Bi2Ge2O7 (C2/m), at 12 GPa; HLE16; average ε_∞ 4.365; long-wavelength refractive index n_∞ averaged over polarisation directions 2.089
PtMn (No. 221); r²SCAN-L (remark: not the ground state); DOS within ~0.2 eV of E_F 0.499 states/eV per atom; average Fermi velocity 6.746 10⁵ m/s; spin polarisation near the Fermi level -34.36 %; largest single-site spin moment (m_max) 4.039 μB; vs lab value: PtMn (P4/mmm): ordered moment 4.3 μB (for Mn, neutron diffraction)
zinc-blende aluminum nitride, uniaxial strain ∥ [111]: -0.75%; G0W0+BSE; index of refraction at 589 nm (excitons included) 2.195; vs lab value: unstrained AlN (phase not stated): refractive index 2.2 (visible light)
InAl4As2Sb3 (No. 8); r2SCAN; CBM effective mass 0.27 m₀